formula	space group	method	bulk modulus K [GPa]
CuGe2N3	Cmc21, no. 36	r2SCAN	132
Ba7Bi2V6O25	P1, no. 1	r2SCAN	67
Ni3Ge2Si	P21/c, no. 14	r2SCAN	158
Th3Pd5-type Er3Si5	-	r2SCAN	86
AuPS	Pnma	r2SCAN	34
alpha-copper metavanadate	P-1, no. 2	r²SCAN+U+rVV10	97
Hf2W3C5	P63/mmc, no. 194	r2SCAN	331
RbBa3V2ReO12	P-3m1, no. 164	r2SCAN	50
Mo2TcGe3Si3	P212121, no. 19	r2SCAN	189
Rb3(SH)2(SeH)	P21/c, no. 14	r²SCAN+rVV10	15
Ni8Ge7Si	Pm	r2SCAN	153
HfCd	P4/nmm, no. 129	r2SCAN	87